crystal; symmetry; method; remark; result
Cs5Sr2Bi2Sb; I4mm, no. 107; GGA-PBE; -; "highest zone-centre vibration of the computed cell 107.6 cm⁻¹; energy of mixing from Cs5Sr2Sb3 and Cs5Sr2Bi3 in the I4/mmm structure -3.969 meV/atom"
Ag2As2S3TeSe2; Cm; PET-OMat-S (machine-learned potential); -; highest zone-centre vibration of the computed cell 350.8 cm⁻¹
Sr2Cl3I; P-6m2, no. 187; PET-OMAD-S (machine-learned potential); -; highest zone-centre vibration of the computed cell 261.4 cm⁻¹
LuScAu2Sn2; P-4m2, no. 115; GGA-PBE; -; "highest zone-centre vibration of the computed cell 209.5 cm⁻¹; energy of mixing from ScAuSn and LuAuSn in the F-43m structure 3.177 meV/atom"
Pb4TeS3; Pm-3m, no. 221; SevenNet-l3i5 (machine-learned potential); -; highest zone-centre vibration of the computed cell 105.7 cm⁻¹
Tl3InS4; I422, no. 97; PET-OMat-S (machine-learned potential); -; highest zone-centre vibration of the computed cell 280.4 cm⁻¹
galena (PbS); Fm-3m, no. 225; GGA-PBE; -; highest zone-centre vibration of the computed cell 108.8 cm⁻¹
Ca3Ag3As2P; P-62m, no. 189; GGA-PBE; -; highest zone-centre vibration of the computed cell 231.1 cm⁻¹
MgO; F-43m; SCAN; -; highest zone-centre vibration of the computed cell 540.5 cm⁻¹
Ga4Sb2AsP; P-42m, no. 111; GGA-PBE; -; "highest zone-centre vibration of the computed cell 299.1 cm⁻¹; energy of mixing from Ga4As3P and Ga4Sb3P in the P-43m structure 18.11 meV/atom"
Cs2TeSeO8; I-4m2, no. 119; MACE-MPA-0 (machine-learned potential); doubtful: it relaxed to a cell whose proportions differ from the given one's by over 8%; highest zone-centre vibration of the computed cell 772.1 cm⁻¹
LiBiS2; R-3m, no. 166; GGA-PBE; -; highest zone-centre vibration of the computed cell 256.5 cm⁻¹